{"formula": "Na2AgAuF8", "sg": "Fmmm", "xc": "PET-MAD-S 1.6 (machine-learned potential)", "Hill shear modulus [GPa]": 21.45, "Young's modulus (Voigt–Reuss–Hill average) [GPa]": 54.81, "highest Γ-point phonon frequency of the simulation cell [cm⁻¹]": 567.1, "Hill-averaged Poisson ratio": 0.278, "longitudinal sound speed in the polycrystalline material [km/s]": 3.675, "shear sound speed (polycrystalline) [km/s]": 2.039}
{"formula": "NiVCaAs2", "sg": "I-4m2", "xc": "MACE-MPA-0 (machine-learned potential)", "Hill shear modulus [GPa]": 22.09, "Young's modulus (Voigt–Reuss–Hill average) [GPa]": 58.77, "elastic tensor component C11 [GPa]": 108.6, "elastic tensor component C12 [GPa]": 56.42, "elastic tensor component C13 [GPa]": 43.01, "elastic tensor component C33 [GPa]": 56.58}